First-principles data

Within r²SCAN+rVV10, SiMe3(NMe2) adsorbed on bare α-Al2O3(0001) (coverage 0.73 per nm², intact) is found to have a minimum N-Al distance between adsorbate N and surface Al of 1.99 Å, a maximum change in Si–N bond length upon adsorption of 0.094 Å, a maximum change in C–N bond length upon adsorption of 0.045 Å and a maximum change in Si–C bond length upon adsorption of -0.016 Å.

Within rev-vdW-DF2, Ni(iPr-amd)2 adsorbed on Al/Ni-terminated NiAl(110) precovered with 12.2 Al per nm² (1.64 nm² cell, iPr-amd: N,N'-diisopropylacetamidinate) is found to have a nearest surface Al distance from adsorbate N of 2.04 Å, a longest C-C bond length in the adsorbate of 1.54 Å, a d_max(Ni-N) within the adsorbate of 2.03 Å and a d_max(C-N) within the adsorbate of 1.50 Å.